{"compound": "Ti4AuZn3", "space_group": "Pmma", "method": "r2SCAN", "Ti 3d orbital occupancy per atom": 3.1, "occupied Ti 3d band centre relative to E_F [eV]": -1.51, "Au 5d orbital occupancy per atom": 9.5, "occupied Au 5d band centre relative to E_F [eV]": -5.39, "Zn 3d orbital occupancy per atom": 9.9, "occupied Zn 3d band centre relative to E_F [eV]": -7.31}
{"compound": "Pb3O2Br2", "space_group": "Pnma", "method": "r²SCAN+rVV10", "Br 4p orbital occupancy per atom": 5.4, "mean energy of the filled bromine 4p states measured from the valence band edge [eV]": -1.82}
{"compound": "La8As4PSe3", "space_group": "R-3m", "method": "r²SCAN+rVV10", "La 5d orbital occupancy per atom": 2.0, "La 4f orbital occupancy per atom": 0.2, "occupied La 4f band centre relative to E_F [eV]": -2.29, "As 4s orbital occupancy per atom": 1.5, "occupied As 4s band centre relative to E_F [eV]": -10.48, "As 4p orbital occupancy per atom": 3.8}
{"compound": "La14ScSn", "space_group": "P4/mmm", "method": "r2SCAN", "Sn 5s orbital occupancy per atom": 1.4, "occupied Sn 5s band centre relative to E_F [eV]": -7.02, "Sn 5p orbital occupancy per atom": 2.8, "occupied Sn 5p band centre relative to E_F [eV]": -1.82}